Computed values

Crystal & Space group & Case & Functional & Remark & Result \\
\hline
VCo3Si8 & Cmmm & - & PET-OMat-S (machine-learned potential) & doubtful: it relaxed to a cell whose proportions differ from the given one's by over 8% & E_form -0.27 eV atom⁻¹ \\
TaSnS4 & - & 2D sheet & PBE & - & electronic density of states near the Fermi level (within about 0.2 eV) 0.426 states/eV per atom \\
Ca2TiMoO6 & I4/m & - & rSCAN & doubtful & magnetization M 0.20 μB/atom \\
KLaHfPbO6 & F-43m & - & r2SCAN & doubtful & directional harmonic mean hole mass ⟨1/mh*⟩⁻¹ 1.395 m0 \\
MgZn5O6 & Cm & - & HSE06@PBE & - & calculated lowest direct bandgap 2.815 eV \\
InAl3P2As2 & Pm & +2.4% biaxial strain in the (001) plane, other dimensions held & PBE & - & directional harmonic mean hole mass ⟨1/mh*⟩⁻¹ 0.192 m0; strain energy 13.39 meV per atom; average in-plane stress (tensile positive) 3.635 GPa \\
MoCo & P4/mmm & - & RPBE & - & electronic density of states near the Fermi level (within about 0.2 eV) 0.874 states/eV per atom; spin polarization P close to the Fermi level -32.58 %; largest local magnetic moment (spin contribution) 1.880 μB \\
KTi2CP & P4mm & - & PBEsol & - & frequency of the lowest Γ-point optical mode (negative values denote imaginary frequencies) 84.76 cm-1 \\